Crystal & Space group & Functional & Remark & Energy of mixing from BaIn2Te4 and BaIn2Se4 in the I422 structure [meV/atom] \\
\hline
monoclinic BaIn₂TeSe₃ & No. 5 & rev-vdW-DF2 & doubtful: it includes the strain energy of another functional's geometry & 10.86 \\